r²SCAN+rVV10 run on Fm-3m Al(110) on P6322 Ni3N(0001) finished: work of separation per unit area = 3.96 J/m², shortest distance across the interface = 1.83 Å, contact potential difference V_CPD = -1.37 eV
r²SCAN+rVV10 run on Ni (111)/CrB-type VB (101) interface (remark: this method failed its lab check) finished: interface separation energy = 4.31 J/m², work of adhesion (lesser of the work of separation and twice the metal surface energy) = 4.31 J/m², θ_c = 42 degrees
r²SCAN+rVV10 run on P6₃/mmc BN (0001) with an I4/mcm TiSb₂ (101) overlayer finished: shortest distance across the interface = 3.53 Å, interface dipole (ID) = 0.44 eV
r²SCAN+rVV10 with HSE06 band edges run on Pt (111)/shcherbinaite-type V₂O₅ (001) interface finished: electron injection barrier = 0.51 eV
r²SCAN+rVV10 with HSE06 band edges run on Fddd TiSi₂ (001) on top of F4̄3m InP (110) (remark: this method failed a lab check: a barrier's change between two metals on one substrate) finished: electron injection barrier = 0.60 eV, hole injection barrier = 0.78 eV
HSE06 + spin-orbit coupling run on In0.5625Ga0.4375P0.9375Sb0.0625/ZnS0.375Se0.625 on GaAs(110) (remark: this method failed a lab check: barrier for electrons) finished: electron barrier from the first layer into the second layer = -0.054 eV
r²SCAN with HSE06 band edges run on film of largely disordered Sc₃Al on HfO₂, with 2 interfacial O atoms per nm² (remark: a learned potential made the glass; doubtful) finished: hole injection barrier = 4.478 eV
r²SCAN with HSE06 band edges run on Ta/O-terminated diamond (111) interface (remark: this method failed its lab check) finished: electron injection barrier = 3.21 eV, hole injection barrier = 2.09 eV
r2SCAN meta-GGA run on Ga_Ge or Ga_Si at the Si₀.₅Ge₀.₅/Si(001) interface, 0.84×10¹⁴ atoms/cm² (remark: the alloy is an ordered stand-in) finished: E(impurity at interface) − E(impurity in bulk Si) = -0.24 eV, segregation energy E_seg from the Si₀.₅Ge₀.₅ interior = 0.08 eV
r²SCAN+rVV10 with HSE06 band edges run on P3̄m1 SiTe₂ (0001) on top of R3̄c AlF₃ (101̄1) (remark: this method failed a lab check: a barrier's change between two metals on one substrate) finished: electron injection barrier = 1.79 eV, hole injection barrier = 8.95 eV
r²SCAN+rVV10 run on F4̄3m SiGe (110) with a P4/nmm BiOF (001) overlayer finished: work of separation per unit area = 0.94 J/m², shortest distance across the interface = 1.68 Å, interface dipole (ID) = -1.55 eV
r²SCAN+rVV10 with HSE06 band edges run on P4/mmm SrNb₄O₆ (001) on top of P4₂/nmc HfO₂ (001) (remark: this method failed a lab check: a barrier's change between two metals on one substrate) finished: electron injection barrier = 1.31 eV, hole injection barrier = 5.00 eV
r²SCAN+rVV10 run on I4₁/amd WB (001) with an I4/mmm WSi₂ (001) overlayer finished: work of separation per unit area = 4.25 J/m², shortest distance across the interface = 1.93 Å, contact potential difference V_CPD = 0.00 eV
r²SCAN+rVV10 with HSE06 band edges run on F4̄3m LiAlGe (110) on R3̄m LiRhO₂ (101̄4) finished: hole barrier from the film into the substrate = 2.11 eV, electron barrier from the substrate into the film = -0.94 eV
r2SCAN meta-GGA run on PtGa₂/ZnO (0001) interface finished: interfacial energy σ = 0.97 J/m²
r²SCAN+rVV10 with HSE06 band edges run on Pnma CoB (210) on top of I4̄2d CuInS₂ (110) (remark: this method failed a lab check: a barrier's change between two metals on one substrate) finished: electron injection barrier = 0.29 eV, hole injection barrier = 0.90 eV
r²SCAN+rVV10 run on Cm InGa₃N₄ (010) [wurtzite (11-20)] with an Imm2 Cu₂GeTe₃ (010) overlayer (remark: this method failed a lab check: work of separation) finished: work of separation per unit area = 0.83 J/m²
r2SCAN meta-GGA run on Y/β-Ga₂O₃ (100) interface finished: interfacial energy σ = -8.21 J/m²
HSE06 + spin-orbit coupling run on GaP/Al0.3125Ga0.6875P on GaP(110) finished: electron barrier from the first layer into the second layer = -0.185 eV, hole barrier from the first layer into the second layer = 0.178 eV, calculated band gap of the first layer = 2.218 eV, calculated band gap of the second layer = 2.211 eV
HSE06 + spin-orbit coupling run on GaAs0.0625Sb0.9375/AlAs0.0625Sb0.9375 on InAs(001) finished: electron barrier from the first layer into the second layer = 0.467 eV, hole barrier from the first layer into the second layer = 0.450 eV, calculated band gap of the first layer = 0.548 eV, calculated band gap of the second layer = 1.465 eV
r²SCAN+rVV10 run on Cr (110)/Ti-terminated 312 MAX-type Ti₃SiC₂ (0001) interface finished: interfacial separation = 2.43 Å
r²SCAN+rVV10 run on R3̄m Ba₃P₂O₈ (0001) with a Pm3̄m TmIn₃ (111) overlayer finished: shortest distance across the interface = 2.08 Å, interface dipole (ID) = 1.98 eV
r²SCAN+rVV10 run on Pca2₁ HfO₂ (110) with an Im3̄m Fe (110) overlayer finished: shortest distance across the interface = 1.96 Å, interface dipole (ID) = 1.51 eV
r²SCAN+rVV10 run on Pnnm Ti₂Se (010) with a P6₃/mmc Hf₂S (101̄0) overlayer finished: work of separation per unit area = 3.01 J/m², shortest distance across the interface = 2.47 Å, contact potential difference V_CPD = 0.48 eV